Calculated properties

r2SCAN run on Zr3Ru4In (R-3m) finished: wavelength of the dip in R(λ) = 690 nm, reflectivity at the dip = 46 %
r²SCAN+rVV10 run on Fr2Rb2CuO2 (C2/m) finished: wavelength of the dip in R(λ) = 600 nm, reflectivity at the dip = 5 %
r2SCAN run on Y3Mg3NiPt2 (P-62m) finished: wavelength of the dip in R(λ) = 690 nm, reflectivity at the dip = 52 %
r2SCAN run on Sc2NiPdC (P4/mmm) finished: wavelength of the dip in R(λ) = 410 nm, reflectivity at the dip = 30 %
r2SCAN run on La3Cu2Zn2As4 (P-3m1) finished: wavelength of the dip in R(λ) = 540 nm, reflectivity at the dip = 38 %
r2SCAN run on BaNi2Al5 (Immm) finished: wavelength of the dip in R(λ) = 610 nm, reflectivity at the dip = 46 %
r2SCAN run on CrMnFeGa (I-4m2) finished: wavelength of the dip in R(λ) = 440 nm, reflectivity at the dip = 47 %
r2SCAN run on LaZrCu (Cmcm) finished: wavelength of the dip in R(λ) = 620 nm, reflectivity at the dip = 56 %